Simulation summary

With LDA on r²SCAN+rVV10 geometries, we obtain for an unsupported 4-cation-layer ZrO2 (100) slab cleaved from the centrosymmetric orthorhombic Pbcn phase (indexed on a 5.0 × 5.6 × 5.2 Å cell, bare) (remark: not checked against measurements) an energy of the parent bulk crystal relative to the bulk monoclinic (P21/c) phase of 198.1 meV per cation.

Calculations on a free-standing (011) film of 6 cation layers cut from polar orthorhombic (Pca21) HfO2 (polar axis c, bare) with PBEsol on r²SCAN+rVV10 geometries (remark: not checked against measurements) yield an energy of the parent bulk crystal relative to the bulk monoclinic (P21/c) phase of 60.0 meV per cation.

With r²SCAN+rVV10, we obtain for a polar o-phase (Pca21) Hf0.5Zr0.5O2 (111) film with 5 layers of metal ions and vacuum on both sides (polar axis c, Hf and Zr in alternate planes, with 2 × (F⁻ added on the positive face and O replaced by F on the negative face) per 45 Å² cell) (remark: not checked against measurements) an energy of the parent bulk crystal relative to the bulk monoclinic (P21/c) phase of 38.7 meV per cation.